With HSE06, we obtain for intermetallic Ti3Nb3Ir2 (space group Pmm2) a N(E) within ~0.4 eV of EF of 0.659 states/eV per atom.

Calculations on a neutral hydrogen interstitial (H_i) in intermetallic Cu9ZnGa2 (space group P4/mmm) (48 atoms per supercell) with PBEsol yield a N(E) within ~0.4 eV of EF of 0.280 states/eV per atom.

With LDA, we obtain for Sc2ZrTi3Mn2P4 (space group Cm) a N(E) within ~0.4 eV of EF of 0.710 states/eV per atom, a spin polarization near EF of 11.15 % and a max. atomic spin moment ms of 3.276 μB.

With optB88-vdW, we obtain for tungsten replacing tantalum (W_Ta) (site 3 of 3) in Ta5CN4 (space group P-6m2) (x_W = 20%) a N(E) within ~0.4 eV of EF of 0.242 states/eV per atom.

Calculations on a neutral vacant selenium site (Va_Se) (site 1 of 6) in Hf3Zr2Se6Te4 (space group P3m1) (45 atoms per supercell) with r²SCAN+D3(BJ) yield a N(E) within ~0.4 eV of EF of 0.316 states/eV per atom.

With r2SCAN, we obtain for intermetallic Sc2Ag3 (space group I4/mmm) a N(E) within ~0.4 eV of EF of 0.636 states/eV per atom, an arithmetic mean of the Voigt and Reuss shear moduli of 31.53 GPa, a Hill Young's modulus EH of 85.01 GPa, an elastic constant C11 of 111.3 GPa, an elastic constant C12 of 93.05 GPa and an elastic constant C13 of 75.74 GPa.

With r²SCAN+SOC, we obtain for a neutral Al vacancy in Sr3Ga3Al2 (space group P21/m) (32-atom cell) a N(E) within ~0.4 eV of EF of 0.420 states/eV per atom.

Calculations on copper replacing nickel (Cu_Ni) in ordered Hf0.5Ti0.5Ni2 (space group F-43m) (1 of 16 replaced) with PBEsol yield a N(E) within ~0.4 eV of EF of 1.078 states/eV per atom.